{"compound": "KBi2NbS6", "space_group": "C2/m, no. 12", "method": "GGA-PBEsol", "computed band gap [eV]": 0.6}
{"compound": "Ti3Si5Ge", "space_group": "C2, no. 5", "method": "r²SCAN", "lattice constant a [Å]": 4.741, "lattice constant b [Å]": 8.220, "lattice constant c [Å]": 6.596, "density [g/cm³]": 4.608, "mean distance to the nearest neighbour [Å]": 2.564, "β of the conventional cell [°]": 90.02}
{"compound": "kyanite (Al2SiO5)", "space_group": "P-1, no. 2", "system": "-3.6% biaxial strain in (100), no Poisson relaxation", "method": "GGA-PBEsol", "computed smallest direct gap [eV]": 6.345, "lab value": "unstrained Al2SiO5 (kyanite, P-1): band gap = 9.4 eV (300 K, normal-incidence specular reflectance)"}
{"compound": "PdAuAg2Sn6", "space_group": "P2", "system": "+0.8% uniaxial strain along [100]", "method": "r²SCAN", "lattice constant a [Å]": 6.009, "lattice constant b [Å]": 6.487, "lattice constant c [Å]": 6.659, "density [g/cm³]": 8.706, "mean distance to the nearest neighbour [Å]": 2.775, "shortest distance from Sn to its first shell of neighbours [Å]": 2.727}
{"compound": "MnCuZn6", "space_group": "P4/mmm, no. 123", "system": "(001) biaxial strain, ε = +1%", "method": "PET-OMat-S (machine-learned potential)", "volume [Å³ per atom]": 14}
{"compound": "C6H8O4", "space_group": "P1", "system": "at 1 GPa", "method": "HSE06+D3", "remark": "doubtful", "electron effective mass [electron masses]": 2.29}
{"compound": "Rb2CoF4", "space_group": "I4/mmm, no. 139", "system": "uniaxially strained by +1% along [110]", "method": "r²SCAN", "density of states within about 0.2 eV of the Fermi level [states/eV per atom]": 0.624, "spin polarisation near the Fermi level [%]": -100, "largest spin moment on one atom [μB]": 2.749, "uniaxial stress, positive in tension [GPa]": 0.694}
{"compound": "Sr2SBr2", "space_group": "R-3m", "method": "LDA", "remark": "doubtful: it includes the strain energy of another functional's geometry", "formation energy [eV per atom]": -2.4}